Simulation summary

1. hexagonal C40 TiSi2, Cd_Si, 5.56% Cd-doped: r2SCAN DOS near E_F (about ±0.4 eV) 0.467 states/eV per atom
2. MAX-phase Ti2GaN, In_Ti, 2.78% In-doped: r2SCAN DOS near E_F (about ±0.4 eV) 0.417 states/eV per atom
3. ordered Zr1.5Ti0.5Ta3Si4 in P1: PBEsol DOS near E_F (about ±0.4 eV) 0.373 states/eV per atom, energy of mixing ΔE_mix (reference states: Ti2Ta3Si4 and Zr2Ta3Si4, both in space group P21/c) 2.770 meV per atom
4. Zr5Si3N in P-31m, Vac_N[0], 54-atom supercell: GAM DOS near E_F (about ±0.4 eV) 0.469 states/eV per atom
5. Ba3GaO5 in I4/mcm, Vac_O[0] (6-fold site), 36-atom supercell: OFR2 DOS near E_F (about ±0.4 eV) 0.721 states/eV per atom
6. TaRh in Pmma: PBEsol DOS near E_F (about ±0.4 eV) 0.827 states/eV per atom
7. rocksalt TiN, Pd_Ti, site fraction 1/27: HSE06 DOS near E_F (about ±0.4 eV) 0.257 states/eV per atom
8. Pd3Ni in C2/m, Pt_Pd (site 1 of 3), site fraction 1/24: r2SCAN DOS near E_F (about ±0.4 eV) 1.195 states/eV per atom, spin polarization P close to the Fermi level -56.63 %, net spin magnetization integrated over the cell 16.51 Bohr magnetons, largest local spin magnetic moment μ_spin 1.030 Bohr magnetons
9. BaRhPtIn2 in P4/nmm: r2SCAN DOS near E_F (about ±0.4 eV) 0.455 states/eV per atom
10. Y3Zr3TaN8 in R-3m, neutral Ta-on-Zr antisite, 30-atom cell: r2SCAN+rVV10 DOS near E_F (about ±0.4 eV) 0.191 states/eV per atom
11. MnNiSTe in R3m, Mn_Te[0], 28-atom supercell: rVV10 DOS near E_F (about ±0.4 eV) 0.548 states/eV per atom, spin polarization P close to the Fermi level 44.83 %, net spin magnetization integrated over the cell 30.01 Bohr magnetons, largest local spin magnetic moment μ_spin 4.131 Bohr magnetons
12. Fe2Si3 in P-3m1: mBEEF DOS near E_F (about ±0.4 eV) 0.615 states/eV per atom
13. WTiMo2S8 in Pmm2, Re_Mo (site 2 of 2), site fraction 1/4: r2SCAN+D3(BJ) DOS near E_F (about ±0.4 eV) 0.213 states/eV per atom
14. NbW3S6Te2 in Cm, Vac_S[0] (site 2 of 6), 24-atom supercell: rVV10 DOS near E_F (about ±0.4 eV) 0.375 states/eV per atom
15. Hf4SnC2As in P-6m2, Vac_Hf[0] (site 1 of 2), 32-atom supercell: PBEsol DOS near E_F (about ±0.4 eV) 0.393 states/eV per atom
16. SrRh6Sb3As in P-6m2, Ru_Rh (11-fold site), site fraction 1/18: HISS DOS near E_F (about ±0.4 eV) 0.319 states/eV per atom
17. Zr2WCr2Mo in C2/m: PBEsol DOS near E_F (about ±0.4 eV) 0.723 states/eV per atom, energy of mixing ΔE_mix (reference states: Zr2WMo3 and Zr2WCr3, both in space group R-3m) 9.193 meV per atom
18. NbCrPt6 in P4/mmm, Mo_Cr, site fraction 1/4: r2SCAN DOS near E_F (about ±0.4 eV) 0.673 states/eV per atom, spin polarization P close to the Fermi level 47.79 %, net spin magnetization integrated over the cell 13.51 Bohr magnetons, largest local spin magnetic moment μ_spin 3.736 Bohr magnetons
19. Cr2Ta2C3 in P-1: LDA DOS near E_F (about ±0.4 eV) 0.513 states/eV per atom
20. La3GaO in P4/mmm: LDA DOS near E_F (about ±0.4 eV) 0.857 states/eV per atom
21. MgLaCoAl2 in P4/mmm, Al_La[0], 30-atom supercell: r2SCAN DOS near E_F (about ±0.4 eV) 0.485 states/eV per atom
22. Ti3AlC in Cmcm, Al_i[0], 30-atom supercell: r2SCAN DOS near E_F (about ±0.4 eV) 0.618 states/eV per atom
23. LiIrF6 in R-3, Mg_Li, site fraction 1/4: r2SCAN+D3(BJ) (remark: doubtful: the run may have ended in a false, metastable or unconverged electronic or spin state) DOS near E_F (about ±0.4 eV) 0.335 states/eV per atom, spin polarization P close to the Fermi level -97.45 %
24. YNiAlGa in Cmc21: HSE06 DOS near E_F (about ±0.4 eV) 0.340 states/eV per atom, energy of mixing ΔE_mix (reference states: YNiGa2 and YNiAl2, both in space group Cmcm) -1.430 meV per atom
25. PtPdSn4 in P4/mmm: rev-vdW-DF2 DOS near E_F (about ±0.4 eV) 0.388 states/eV per atom
26. ordered Ge0.5Si5.5C in Cm, Si_C[0] (site 2 of 2), 28-atom supercell: PBEsol DOS near E_F (about ±0.4 eV) 0.076 states/eV per atom
27. Ta2Se in P4/nmm, Pb_Ta (13-fold site), site fraction 1/16: r2SCAN+rVV10 DOS near E_F (about ±0.4 eV) 0.453 states/eV per atom
28. MgTa3Fe8 in P3m1: r2SCAN DOS near E_F (about ±0.4 eV) 0.702 states/eV per atom, spin polarization P close to the Fermi level 12.23 %, largest local spin magnetic moment μ_spin 2.498 Bohr magnetons
29. La2Pd3AuSb4 in C222: r2SCAN DOS near E_F (about ±0.4 eV) 0.360 states/eV per atom
30. Cu2AlS3 in Cc, Si substituting for Al, 1 in 6: HSE06 DOS near E_F (about ±0.4 eV) 0.363 states/eV per atom
31. MgSc3Pt2 in Pmc21, Mg_Pt[0] (next to 4 Mg and 5 Sc), 24-atom supercell: r2SCAN DOS near E_F (about ±0.4 eV) 0.742 states/eV per atom
32. Ti3Zn3N in Fd-3m, Sn substituting for Ti, 1 in 12: GAM DOS near E_F (about ±0.4 eV) 0.665 states/eV per atom